Computed values

Na3SbO3(100) surface (space group I-43m, no. 217), Na-terminated, with 2 Na beneath by r²SCAN → energy of the lowest unoccupied surface state below the CBM 0.22 eV, isotropic surface stress f (tensile positive) 0.4 N/m
LaPdSbO6 (space group P312), Zr on La's site by r2SCAN with HSE06 band edges (remark: further charges may be stable) → N_unpaired (q = +1) 0.00, N_unpaired (q = 0) 1
BaVOF4(010) surface (space group Fdd2, no. 43), F-terminated, with OF beneath by r2SCAN+U → vertical relaxation of surface fluorine (negative towards the centre of the slab) -0.09 Å
Ba5Bi2O10(001) surface (space group Cc, no. 9), terminated by a half-occupied layer of O, with Ba and O beneath, from the bulk band edges by r²SCAN → IP 3.2 eV